DFT results

With optB86b-vdW, we obtain for LaCuO3 in Ama2 a calculated max. energy gap near EF of 0.941 eV and a calculated energy separation between the highest filled and lowest empty states of 0.941 eV.
With DFT-LDA, we obtain for ZrVO4 in C2/m (remark: doubtful) a calculated max. energy gap near EF of 2.246 eV.
With B1WC, we obtain for Nb substituting for Ta in Ba3CaTa2O9 in P-3m1 (1 in 6) a calculated max. energy gap near EF of 4.597 eV and a calculated energy separation between the highest filled and lowest empty states of 4.597 eV.
Calculations on Ga substituting for Ag (site 1 of 2) in Ag3AsS4 in Pmn21 (1 in 12) with r²SCAN0 yield a calculated max. energy gap near EF of 2.457 eV and a calculated energy separation between the highest filled and lowest empty states of 2.457 eV.
With HSE06 hybrid DFT, we obtain for ordered Cd0.625Hg0.375S0.5Se0.5 in R3m, rhombohedral a calculated max. energy gap near EF of 0.640 eV and a calculated energy separation between the highest filled and lowest empty states of 0.640 eV.
With HSE06 hybrid DFT, we obtain for a neutral vacancy on the barium sublattice (V_Ba) (9-fold site) in Ba3ClInSe4 in I4/mcm, tetragonal (periodic cell with 36 atoms) a calculated max. energy gap near EF of 2.945 eV and a highest spin moment of any atom of 0.154 μB.
Calculations on neutral antisite zinc on the germanium sublattice (Zn_Ge) in GeInN3Zn in P21, monoclinic (periodic cell with 36 atoms) with HSE06 hybrid DFT (remark: doubtful: the run may have ended in a false, metastable or unconverged electronic or spin state) yield a calculated max. energy gap near EF of 1.052 eV, a calculated energy separation between the highest filled and lowest empty states of 0.000 eV, a total spin magnetic moment of the cell of 2 μB and a highest spin moment of any atom of 0.526 μB.
Calculations on In2SnO5 in Cmcm with PBE0 yield a calculated max. energy gap near EF of 3.709 eV and a calculated energy separation between the highest filled and lowest empty states of 3.709 eV.